DFT results

formula & symmetry & theory & ε_1 at 633 nm & optical dielectric constant (imaginary part, 633 nm) \\
\hline
CNNb4 & C2/m & r²SCAN & 4.1 & 22 \\
AlCuRhSc & F-43m & r²SCAN & -3.7 & 8.1 \\
In3Rh3Zn & R-3m & r²SCAN & -8.4 & 19 \\
AgCa2NRu & P4/mmm & r²SCAN & -4.8 & 10 \\
Ba2Ga6PtRh & R-3m & r²SCAN & 2.4 & 20 \\
SrNiBN & P4/nmm & r²SCAN & 5.6 & 12 \\
Bi2Pd5 & Cccm & r²SCAN & -7.0 & 26 \\
Ag2GeSr2 & C2/m & r²SCAN & -2.7 & 14 \\